DFT results

Compound  Space group  Case  Method  Remark  Result
monoclinic HgBa2O2Br2  No. 12  (0 1 0) slab, film 10.6 angstroms in thickness  HSE  -  calculated VBM–CBM gap 4.31 eV
rhombohedral ordered Sc0.5Ga0.5N  No. 166  (10-10) slab, film 3.6 angstroms in thickness  HSE  -  mean nearest-neighbour distance 1.959 Å; vertical distance between the film's topmost and bottommost nuclei 2.553 Å; shortest nearest-neighbor distance 1.912 Å
tetragonal MnNb8  No. 139  (1 0 0) slab, film 14.5 angstroms in thickness  HSE  -  electron work function 3.73 eV
Cu2HgSiS4  Pmn21  Sb substituting for Hg, 1 in 4  HSE  doubtful  calculated widest DOS gap near the Fermi level EF 0.782 eV
InAl3P3Sb  R3m  Si substituting for Al (next to 4 P), 1 in 12  SevenNet-l3i5 (machine-learned potential)  -  energy of substitution 1.23 eV
orthorhombic Co2Rh2MoTa3  No. 42  -  GAM  -  cell volume per atom 14.8 Å³ per atom
tetragonal scheelite VBiO4  -  -  HSE  -  calculated VBM–CBM gap 3.41 eV
monoclinic Zn2Pb3S5  No. 8  neutral antisite S on the Pb sublattice (site 3 of 3), simulation box of 30 atoms  HSE  -  calculated widest DOS gap near the Fermi level EF 1.503 eV; calculated gap between the highest occupied and lowest unoccupied levels 1.503 eV